First-principles data

Within DFT (PBEsol), MgIr4NiGa2 (P4/mmm) is found to have a N(E) within ~0.4 eV of E_F of 0.608 states/eV per atom, a near-E_F spin polarization of -9.36 % and a largest single-site spin moment (m_max) of 0.758 μ_B.